Simulation summary

| Crystal | Space group | System | Functional | Remark | Result |
|---|---|---|---|---|---|
| orthorhombic TiGeO₄ | No. 65 | - | PBE+U | - | volume 10 Å³/atom |
| rhombohedral In₂GeGa₂Te₅ | No. 160 | -1% (0001) biaxial strain | DFT (PBEsol) | doubtful | energy relative to the unstrained cell 1.287 meV/atom |